Simulation summary

Compound & Symmetry & Theory & Maximum piezoelectric energy-harvesting figure of merit (FOM) [GPa] \\
\hline
HgGeS & P3m1 & r²SCAN+rVV10 and r²SCAN & 2.6 \\
calcium gluconate & C2 & r²SCAN+rVV10 and r²SCAN & 0.44 \\